Calculated properties

When Ba1 Dy2 Mn1 O5 (Pnma, orthorhombic) is calculated with r²SCAN+U, the bulk modulus is 135 GPa.